Computed values

With hybrid DFT (HSE06), we obtain for PbGa2Se2Te2 [Cccm, orthorhombic] a computed band-gap energy of 1.82 eV. With G0W0+BSE, we obtain for C4H12I4N2 [P-1, triclinic] (at 9 GPa) a ground-state direct-exciton binding energy of 0.612 eV and a lowest bright exciton energy of 2.576 eV. Calculations on ZrTiMoCo [P4mm, tetragonal] with DFT-PBEsol yield a ΔEf of -0.18 eV/atom. Calculations on ReMoO6 [P4/mmm, tetragonal] with DFT-PBEsol yield a cell volume per atom of 13.5 Å³ per atom. Calculations on Sn5STe4 [R-3m, rhombohedral] (at 8 GPa) with DFT (r2SCAN) yield a relative volume change of -12.26 %. Calculations on Al3Ni4 [I4/mmm, tetragonal] with BEEF-vdW yield a cell volume per atom of 12.4 Å³ per atom. Calculations on La2BiAlO6 [I4/m, tetragonal] with DFT (r2SCAN) yield a reflectivity R(λ = 589 nm) of 16.65 %, an index of refraction n for 589 nm light of 2.379, an absorption index k at 589 nm of 0.000, an index of refraction n for 193 nm light of 2.436 and an absorption index k at 193 nm of 1.202. Calculations on C10H24Cu2N4O8 [P-1] with r2SCAN+D4 (remark: not the ground state) yield a largest atomic spin magnetic moment of 0.639 μB. With hybrid DFT (HSE06), we obtain for WNb2Pt [Amm2, orthorhombic] a DOS within ~0.2 eV of EF of 0.694 states/eV per atom. With hybrid DFT (HSE06), we obtain for RhPt5Ni4 [P4/mmm, tetragonal] (remark: doubtful) a DOS within ~0.2 eV of EF of 0.339 states/eV per atom. With PET-OMAD-S (machine-learned potential), we obtain for Cu4Zr2Te5S [Cm, monoclinic] (+3% biaxial strain in the (001) plane) a cell volume per atom of 24.3 Å³ per atom. With DFT (LDA), we obtain for BeNa2GeO4 [I-4, tetragonal] a reciprocal of the direction-averaged inverse hole effective mass of 2.014 m0.